HfWTe8 [P422], (100) surface, 6.6 Å film by RPBE => work function 4.44 eV
Ag1 Li1 O6 Ta2 [R3] by PBEsol => lattice constant a 5.343 Å, lattice constant c 13.85 Å
AgCuI2 [P3m1], neutral Cu-on-Ag antisite, 36-atom cell, from the pure elements by r²SCAN+rVV10 => defect formation energy 0.16 eV
C3 Mo1 Si2 [P3m1], neutral copper interstitial defect (Cu_i), 24-atom supercell by PBEsol => density of states within about 0.4 eV of the Fermi level 0.312 states/eV per atom